Compound	System	Functional	Remark	O 1s binding energy (referenced to the vacuum level of the adsorbate-free surface, calibrated to one measured line) [eV]	ΔBE(O 1s) vs. the substrate peak [eV]
α-cristobalite SiO2(101) slab with single (Q3) silanols at a coverage of 4.9 nm⁻²	surface O atom (bonded to Si; accepting an H bond from N, accepting an H bond from O; 0.5 Å below the adsorbate-free surface's top heavy atom) beside reacted Zr(NEt2)4 (turned into C16H42N4Zr (with H2 from the slab, on O)), adsorption density 0.61 nm⁻²	HSE06 ΔSCF on r²SCAN+rVV10 geometries	its lab check passed, but had no case like this; other products may be lower	535.17	-2.78